Calculated properties

gas-phase dissociation Se(NEtMe)2 → Se(NEtMe) + NEtMe
functional: ωB97M-V//ωB97X-D3(BJ)
remark: not checked against measurements
bond dissociation energy at 0 K: 1.74 eV

gas-phase dissociation TiCl2(NEtMe) → TiCl(NEtMe) + Cl
functional: CCSD(T)//ωB97X-D3(BJ)
remark: not checked against measurements
bond dissociation energy at 0 K: 5.00 eV

gas-phase dissociation CoF(iPr-amd) → CoF + iPr-amd, iPr-amd: N,N'-diisopropylacetamidinato
functional: r2SCAN-D4//ωB97X-D3(BJ)
remark: not checked against measurements; a ground state's spin is unsure
bond dissociation energy at 0 K: 4.01 eV

gas-phase dissociation Co(vtms)(CO)(NO) → Co(vtms)(CO) + NO, vtms: vinyltrimethylsilane
functional: PBE0-D3(BJ)//ωB97X-D3(BJ)
remark: not checked against measurements
bond dissociation energy at 0 K: 1.96 eV

gas-phase dissociation Mg(OH)(hfac) → Mg(hfac) + OH, hfac: hexafluoroacetylacetonato
functional: B2GP-PLYP-D3(BJ)//ωB97X-D3(BJ)
remark: not checked against measurements
bond dissociation energy at 0 K: 4.80 eV

unimolecular gas-phase decomposition of TeH(NiPr2) to TeH + NiPr2
functional: r2SCAN-D4//ωB97X-D3(BJ)
remark: not checked against measurements
bond dissociation energy at 0 K: 1.37 eV

gas-phase dissociation Hf(OMe)3(OSiMe3) → Hf(OMe)3 + OSiMe3
functional: B2GP-PLYP-D3(BJ)//ωB97X-D3(BJ)
remark: not checked against measurements
bond dissociation energy at 0 K: 6.11 eV

the gas-phase dissociation WF6(thf) → WF6 + THF, thf: tetrahydrofuran
functional: ωB97M-V//ωB97X-D3(BJ)
remark: not checked against measurements
bond dissociation energy at 0 K: 0.28 eV